DFT results

According to MACE-MPA-0 (machine-learned potential), Ga2Al2PN3 (Fmm2) has a mean atomic volume of 13.2 A^3/atom. According to revPBE, Ta₂Au₂P₃Cl₃ (Amm2) has an average DOS within approximately ±0.2 eV of the Fermi level of 0.399 states/eV per atom. At the HSE06@PBE level, WSnO₅ (Cc) shows a computed lowest direct bandgap of 3.514 eV. At the revTPSS level, RuPt2NiSi4 (Pm) shows an average DOS within approximately ±0.2 eV of the Fermi level of 0.361 states/eV per atom. At the PBE level, FeCSe₃ (R3̄c) shows an average DOS within approximately ±0.2 eV of the Fermi level of 0.443 states/eV per atom, a spin polarization near the Fermi level of 9.24 % and a largest on-site spin moment of 1.460 μ_B. According to LDA, hcp Cd (P63/mmc) (at 4 GPa) has an average DOS within approximately ±0.2 eV of the Fermi level of 0.194 states/eV per atom and a mean carrier speed at the Fermi energy of 14.42 10⁵ m/s. According to PBE, Sn₃SiO₈ (Cmmm) (+1% (100) biaxial strain) has an effective mass of electrons of 0.19 mₑ. According to rev-vdW-DF2, SnGeS₂ (Pmn2₁) has a computed lowest direct bandgap of 1.144 eV. According to PBE, Ge₂ZrTiO₆ (I4mm) (remark: doubtful: it relaxed to a cell whose proportions differ from the given one's by over 8%) has a lowest zone-centre optic mode frequency (negative when imaginary) of -168.0 cm^-1. According to mBJ, SnPb₄Te₅ (C2/m) (remark: doubtful) has a direction-averaged hole mass m_h (harmonic mean) of 0.108 mₑ. According to LDA, TaTiS₄ (P3̄m1) has an average DOS within approximately ±0.2 eV of the Fermi level of 0.355 states/eV per atom. According to CHGNet 0.3.0 (machine-learned potential), Ti₂ZrHfO₈ (C222) (+1% (100) biaxial strain) has an E(ε) − E(0) of 1.149 meV per atom and an average in-plane stress (σ_xx + σ_yy)/2 (tensile > 0) of 1.433 GPa. At the HSE06 level, Li2Co3SbO8 (R-3m) shows a computed lowest direct bandgap of 3.801 eV. At the PBEsol level, Li2TaNbO6 (Fm-3m) shows a lowest zone-centre optic mode frequency (negative when imaginary) of -226.3 cm^-1, an orientationally averaged electronic relative permittivity ε_r,∞ of 5.744, a n_avg (long-wavelength limit, mean over directions) of 2.397 and a birefringence Δn (n_e − n_o) of 0.000. At the RPBE+D3 level, SnSiC₂ (R3m) (remark: without LO-TO splitting) shows a highest phonon wavenumber at q = 0 (without LO–TO splitting) of 798 cm^-1. According to HSE06@PBE, GaIn₃Se₄ (P3m1) (-1% (112̄0) biaxial strain) has a computed lowest direct bandgap of 0.937 eV.